Calculated properties

r²SCAN gives Zr3Ag4Zn2 in Cccm (remark: −2.44 eV and −2.22 eV on other faces) a meta-GGA (r2SCAN) adsorption energy for *F of -2.495 eV.

r²SCAN gives the (111) surface of V4MoMn in P4/mmm a work function φ of 4.2 eV.

r²SCAN gives C15b ZrNi5 a net transport spin polarization along the majority-spin direction of 17 %, an ωp,min over all directions of 2.67 eV, an ωp (maximum over directions) of 2.67 eV, a bulk resistivity times mean free path, ρ0λ of 18.6 10⁻¹⁶ Ω m², a product of bulk resistivity and mean free path along the most favourable axis of 18.6 10⁻¹⁶ Ω m² and a ρλ figure of merit along the least favorable axis of 18.6 10⁻¹⁶ Ω m².

the study of a defect (r2SCAN, against HSE06's band edges) gives chromium substituting for titanium in MgTiN2 in R-3m, rhombohedral a defect formation energy (DFE) with EF at the center of the band gap, under defect-favoring growth conditions of 0.09 eV.